First-principles data

When interstitial Co in HfO2 in P4_2/nmc, #137 is calculated with HSE06 (remark: this charge state isn't settled), the shortest Co–O separation, defect charge +7 is 1.71 Å, the shortest Co–O separation, defect charge +6 is 1.76 Å, the shortest Co–O separation, defect charge +5 is 1.83 Å, the shortest Co–O separation, defect charge +2 is 1.99 Å, the shortest Co–O separation, defect charge +1 is 2.06 Å and the shortest Co–O separation, defect charge -2 is 1.96 Å.